| compound | system | theory | remark | result |
|---|---|---|---|---|
| a-InGaZnO₄ with an OH site density of 6.9 sites/nm² | reaction C4H9S* → C4H8 + S* + H* at a full inhibitor layer of butanethiol (bound by BuSH + OH* → C4H9S* + H2O; 5.2 per nm²), cell footprint 1.16 nm² | transition-state theory on r2SCAN+rVV10 | this method missed its lab check on layers' densities and losses; one patch of a glass that a learned potential made; other bonds change too; the loss may only thin the layer; the slab has a lower form; with estimated vibrations | log10 of the net rate per site in s⁻¹ at 150 °C, ignoring competing reactions -9.2; log10 of the net rate per site in s⁻¹ at 250 °C, ignoring competing reactions -4.9; log10 of the net rate per site in s⁻¹ at 350 °C, ignoring competing reactions -2.1; log10 of the net rate per site in s⁻¹ at 450 °C, ignoring competing reactions 0.0 |
| clean (111) facet of Cu | reaction [C4H9S]* + AlMe3 → Me* + [C4H9S]AlMe2 (AlMe3 = trimethylaluminium) at a full inhibitor layer of butanethiol (bound by BuSH → C4H9S* + ½ H2; 6.1 per nm²), surface cell area 1.48 nm², p = 10 Pa | transition-state theory on r2SCAN+rVV10 | not checked against measurements; a higher saddle may lie on the way; from a constrained structure, not a true saddle; with estimated vibrations | log10 of the net rate per site in s⁻¹ at 150 °C, ignoring competing reactions -28.8; log10 of the net rate per site in s⁻¹ at 250 °C, ignoring competing reactions -23.4; log10 of the net rate per site in s⁻¹ at 350 °C, ignoring competing reactions -19.7 |
| clean (0001) facet of Ru | reaction HfCp(NMe2)3 → Hf(C5H5)(NMe2)2* + NMe2* (HfCp(NMe2)3 = (cyclopentadienyl)tris(dimethylamido)hafnium) at a full inhibitor layer of trimethylamine (bound by NMe3 → C3H8N* + ½ H2; 3.2 per nm²), surface cell area 1.57 nm², p = 10 Pa | transition-state theory on rev-vdW-DF2//r2SCAN+rVV10 | not checked against measurements; a product has no bond to the surface, and might desorb; from a constrained structure, not a true saddle; other bonds change too; the inhibitors move aside, over an unknown barrier; the product can fall back, so it assumes a further step that takes 1 s; with estimated vibrations | log10 of the net rate per site in s⁻¹ at 150 °C, ignoring competing reactions -31.0; log10 of the net rate per site in s⁻¹ at 250 °C, ignoring competing reactions -29.0; log10 of the net rate per site in s⁻¹ at 350 °C, ignoring competing reactions -27.6 |
| clean (111) facet of Pt | reaction Hf(NMe2)4 → C8H23HfN4* + H* (by C-H scission; Hf(NMe2)4 = tetrakis(dimethylamido)hafnium) at a full inhibitor layer of acetylacetone (enol) (bound by Hacac → C5H7O2* + ½ H2; 2.4 per nm²), surface cell area 1.67 nm², p = 10 Pa | transition-state theory on r2SCAN+rVV10 | not checked against measurements; assumes that the H is carried off; with estimated vibrations | log10 of the net rate per site in s⁻¹ at 150 °C, ignoring competing reactions -1.5; log10 of the net rate per site in s⁻¹ at 250 °C, ignoring competing reactions -2.4; log10 of the net rate per site in s⁻¹ at 350 °C, ignoring competing reactions -2.9 |